PET-OMat-S (machine-learned potential) predicts that LuSc₂S₃ in P3̄m1 has an average volume per atom of 18.4 Å³/atom.

SCAN+rVV10 gives Ba₄TeSeH₄ in Cmmm an average volume per atom of 25.3 Å³/atom.

r2SCAN+SOC gives Zn₂Sn₂SSe₂Te in Pmm2 an average volume per atom of 23.5 Å³/atom.

r²SCAN gives Sr₃Ga₂Se₆ in I4/mmm an average volume per atom of 27.6 Å³/atom.

r²SCAN gives Ga₄NSb₃ in Pmm2 an average volume per atom of 23.5 Å³/atom.

vdW-DF gives HfSn₂S₆ in R3̄ an average volume per atom of 25.7 Å³/atom.

GGA-PBEsol gives rock-salt MgSe in Fm-3m an average volume per atom of 20.2 Å³/atom.

GGA-PBEsol gives NbCoPdSi₂ in I4̄m2 an average volume per atom of 13.7 Å³/atom.